Calculated properties

Compound; Case; Theory; Remark; Segregation energy from its most stable form, off the lattice sites beside an empty Si site, in bulk TiSi2 (negative if bound) (most stable site) [eV]
C substituting for Si at the coincidence interface of C54 TiSi2(001) with bcc Ta(110); one solute atom per 1.18 nm², matched at 6:15 surface cells, rotated by 10.7°, Ta strained by 1.6% and 0.2%, with a the shortest axis and c the longest; GGA-PBEsol; "not checked against measurements; an idealized interface, with no sites tried inside the Ta; a lower, rearranged form isn't counted; the solute relaxes over 1 Å off that site"; -2.52